at 532 nm, r2SCAN carried to HSE06's gap by Miller's rule gives LiBrO₃·H₂O (space group No. 1) (wavelength: 532) a phase-matched effective d at 532 nm in the best direction of 3.61 pm/V, a phase-matched d²/n³ at 532 nm of 3.068 pm²/V², a powder's d at 532 nm of 4.21 pm/V and a largest d for like polarisations at 532 nm of 9.45 pm/V.
at 532 nm, r2SCAN carried to HSE06's gap by Miller's rule predicts that LiB₂F₇ (space group No. 143) (wavelength: 532) has a phase-matched effective d at 532 nm in the best direction of 0.03 pm/V, a phase-matched d²/n³ at 532 nm of 0.001 pm²/V², a powder's d at 532 nm of 0.05 pm/V and a largest d for like polarisations at 532 nm of 0.12 pm/V.